formula & functional & remark & result \\
\hline
one H2 molecule on free-standing graphene with a 16-atom hole (four rings, fused as in pyrene) whose 10 rim atoms are replaced by O & r2SCAN+rVV10 & r2SCAN+rVV10 missed its lab check on the few such cases measured; only a gas that has settled in a well meets a barrier & energy at the translocation transition state relative to the isolated gas species and membrane -0.021 eV \\
one CO molecule on free-standing monolayer 1H-MoS2 with a hole of one ring (three Mo and three S columns) & r2SCAN+rVV10 & r2SCAN+rVV10 missed its lab check on the few such cases measured; the empty sheet may be in a higher spin state; one such state, which may not be the lowest & energy relative to the free gas when chemisorbed -1.87 eV \\
one He atom on free-standing graphene with a four-atom hole (one C and its three neighbours) & RPBE-D3(0) on r2SCAN+rVV10 geometries & r2SCAN+rVV10 missed its lab check on the few such cases measured; partly strain, at r2SCAN+rVV10's lattice constant & energy at the translocation transition state relative to the isolated gas species and membrane 0.75 eV; activation barrier E$_{a}$ for the physisorbed species to penetrate the sheet 0.78 eV \\
one N2 molecule on free-standing monolayer h-BN with a four-atom hole (one N and its three neighbours) whose 6 rim atoms each carry one H & RPBE-D3(0) on r2SCAN+rVV10 geometries & r2SCAN+rVV10 missed its lab check on the few such cases measured; partly strain, at r2SCAN+rVV10's lattice constant & energy at the translocation transition state relative to the isolated gas species and membrane 1.33 eV; activation barrier E$_{a}$ for the physisorbed species to penetrate the sheet 1.49 eV \\
O$_{2}$ (one molecule) on pristine free-standing single-layer InSe & HSE06-D3(BJ) on r2SCAN+rVV10 geometries & r2SCAN+rVV10 missed its lab check on the few such cases measured; the gas bonds to the opening on its way, and may stay there; the molecule can also react with the sheet; partly strain, at r2SCAN+rVV10's lattice constant & energy at the translocation transition state relative to the isolated gas species and membrane 3.32 eV; activation barrier E$_{a}$ for the physisorbed species to penetrate the sheet 3.42 eV \\